Calculated properties

ZnCrO4 (P21/c) / r2SCAN meta-GGA / me* (DOS) 4.2 m₀ / effective density of states at the conduction band edge at 300 K 2.1e+20 cm^-3 / energy separation between the two lowest conduction bands 0.06 eV / effective mass of holes 4.8 m₀ / mh* (DOS) 7.4 m₀ / effective density of states in the valence band at 300 K 5.1e+20 cm^-3
Ni3Pt4Ga2 (C2/m) / r2SCAN meta-GGA / Ni–Ga nearest-neighbor distance 2.50 angstrom / Pt–Ga nearest-neighbor distance 2.59 angstrom / Ni–Pt nearest-neighbor distance 2.61 angstrom
Ca2Au6In3 (Cmmm) / r2SCAN meta-GGA / L* value 89 / a* value -1 / CIELAB yellow-blue coordinate b* 4 / CIELAB chroma 4
C14H10Cl2O2 (P-1) / r2SCAN+rVV10 / mean atomic volume 10.2 Å³ per atom
Ba3SiO5 (I4/mcm) / r2SCAN shifted to the HSE06 gap / direct-transition absorption onset at α = 1 × 10⁴ cm⁻¹ 5.56 eV / theoretical onset energy in excess of the band gap Eg 0.55 eV / direct-transition absorption onset at α = 10 × 10⁴ cm⁻¹ 6.50 eV / absorption coefficient at 589 nm from direct transitions 0.00 per μm / photovoltaic efficiency limit of a 0.5 μm film from direct optical transitions 0.0 %
Ni4Zn3Si (P4/mmm) / r2SCAN meta-GGA / σ_abs/V for a small spherical nanoparticle in water at λ = 400–700 nm 24 μm²/μm³ / σ_abs/V for a small spherical nanoparticle in water at λ = 700–1350 nm 5.2 μm²/μm³
SrCa6Sn3N2 (Cmmm) / r2SCAN meta-GGA / Sr 4d partial density of states at the Fermi level per eV per Sr atom 0.042 / Ca 3d partial density of states at the Fermi level per eV per Ca atom 0.069 / Sn 5s partial density of states at the Fermi level per eV per Sn atom 0.036 / Sn 5p partial density of states at the Fermi level per eV per Sn atom 0.24 / N 2p partial density of states at the Fermi level per eV per N atom 0.030
Sr8Rh3Ag2 (Cmmm) / r2SCAN meta-GGA / average Sr Bader charge 1.18 e / average Rh Bader charge -2.03 e / average Ag Bader charge -1.69 e
Rb2YUS4 (P2/m) / r2SCAN+rVV10 / magnetization M 0.38 Bohr magnetons per atom
Zr3GaCN (P-3m1) / r2SCAN meta-GGA / plasma frequency 2.96 eV / √⟨v_F²⟩ 3.78 ×10⁵ m/s / ρ0λ product 22.8 ×10⁻¹⁶ Ω m² / plasma frequency along the direction where it is lowest 1.86 eV / largest principal plasma frequency 3.37 eV / figure of merit ρλ along the optimal transport axis 17.7 ×10⁻¹⁶ Ω m²
MgAu6Sn (P4/mmm) / r2SCAN meta-GGA / total DOS at the Fermi energy calculated with SOC 0.34 per eV per atom
Sr3Ag3In (C2/m) / r2SCAN meta-GGA / enthalpy of formation -0.33 eV per atom
BaSm2S4 (Pnma) / r2SCAN+rVV10 shifted to the HSE06 gap (remark: 4f levels left out) / theoretical onset energy in excess of the band gap Eg 0.68 eV / direct-transition absorption onset at α = 10 × 10⁴ cm⁻¹ 3.85 eV / absorption coefficient at 589 nm from direct transitions 0.00 per μm / photovoltaic efficiency limit of a 0.5 μm film from direct optical transitions 3.1 %
SrRh2Al5 (Immm) / r2SCAN meta-GGA / Rh–Al nearest-neighbor distance 2.36 angstrom / Sr–Rh nearest-neighbor distance 3.36 angstrom
KNa4Cl5 (R-3m) / HSE06 hybrid DFT / theoretical band-gap energy 6.45 eV
BiInTe (Pnma) / r2SCAN+rVV10 / In–Te nearest-neighbor distance 2.85 angstrom / Bi–In nearest-neighbor distance 2.89 angstrom
ZrRhIrGa (I-4m2) / r2SCAN meta-GGA / ρλ figure of merit along the worst transport axis 86.3 ×10⁻¹⁶ Ω m²
SbBO3 (P-1) / r2SCAN + SOC / valence-band spin splitting Δv 0.00 meV / spin-splitting parameter α of the valence band 0.00 eV Å / conduction band spin-splitting energy 0.00 meV / k-linear conduction-band spin-splitting coefficient 0.00 eV Å
La4PtTe3 (Cmmm) / r2SCAN+rVV10 / ρλ figure of merit along the worst transport axis 65.6 ×10⁻¹⁶ Ω m²
C20H28AuS6 (P-1) / r2SCAN+rVV10 / imaginary part of the dielectric constant due to interband transitions at 3 eV 0.47 / imaginary part of the dielectric constant due to interband transitions at 5 eV 1.2
C6H8N2S4 (P21/c) / HSE06 hybrid DFT / theoretical band-gap energy 3.53 eV
Hf(HPO4)2·H2O (P21/c) / r2SCAN+rVV10 / average Hf Bader charge 2.86 e / average H Bader charge 0.64 e / average P Bader charge 3.91 e / average O Bader charge -1.47 e
LiEuO2 (Pnma) / r2SCAN meta-GGA / theoretical Eg^dir 0.32 eV
K2IrBr2Cl4 (I4/mmm) / r2SCAN+rVV10 / enthalpy of formation -1.34 eV per atom